Simulation summary

We ran r²SCANh on rubidium orthosilicate [I-4] and found that its total magnetic moment per atom is 0.00 μ_B/atom. We ran r²SCAN on ordered K0.25Na0.75B4P5 [P-4m2] and found that its total magnetic moment per atom is 0.00 μ_B/atom. We ran r²SCAN on Li4SiO4 [Cmcm] and found that its total magnetic moment per atom is 0.00 μ_B/atom. We ran r²SCAN on RhPt [R-3m] and found that its total magnetic moment per atom is 0.00 μ_B/atom.